mercury beryllium telluride (Hg2BeTe3) in Cmc2_1, point defect F_i by r2SCAN+rVV10 (remark: may include the filling of a band) -> binding energy (BE) of one additional F atom 3.01 eV
yttrium silver selenide (YAgSe2) in P2_12_12_1, (001) facet by DFT (r2SCAN) -> surface energy per unit area 0.51 J/m²
pyrochlore La2Hf2O7 in Fd-3m, interstitial Co by r2SCAN, against HSE06's band edges -> donor ionization energy ΔED from the conduction band edge 1.57 eV, acceptor energy level EA measured from the top of the valence band 4.48 eV, deepest defect level measured from the nearest band edge 2.80 eV
rocksalt rubidium bromide by G0W0@r2SCAN -> calculated Eg^QP (G₀W₀) 7.40 eV; vs experiment: band gap = 7.4 eV (rocksalt)
LaIr2Al2 in P4/nmm by DFT (r2SCAN) -> atomic volume 18.9 Å³/atom
Ca2Ta2O7 in Fd-3m, interstitial H by the study of a defect (r2SCAN, against HSE06's band edges) -> defect formation enthalpy at mid-gap EF under the growth conditions most favourable to the defect 0.12 eV
2H-niobium(IV) sulfide, no spin by DFT (r2SCAN) -> atomic volume 20.3 Å³/atom
Bi8Ge7RuTe20 (001) in Cm by r2SCAN+rVV10 -> surface energy per unit area 0.16 J/m²